Computed values

At the r2SCAN+rVV10 level, In5Cl9(01-12) (R-3c)/Sm2O2S(01-11) (P-3m1) shows a work of separation of 0.49 J/m², a shortest distance across of 2.10 Å and an interface dipole of 0.73 eV.
According to r2SCAN+rVV10, I41/amd GdVO4(110) on P-4m2 Si3Ge(210) [diamond structure (310)] has a work of separation of 0.87 J/m², a shortest distance across of 1.70 Å and an interface dipole of 0.11 eV.
According to r2SCAN+rVV10, K(110)/W2C(111) has a work of separation of 1.25 J/m², a work of adhesion (at most twice the metal's surface energy) of 0.26 J/m², a contact angle of 0 degrees and a spacing of 1.92 Å.
According to r2SCAN+rVV10, P-4m2 HgCdTe2(112) [zincblende (110)] on P-4m2 CdZnTe2(112) [zincblende (110)], fit 4 has a work of separation of 0.71 J/m², a shortest distance across of 2.64 Å and an interface dipole of -0.10 eV.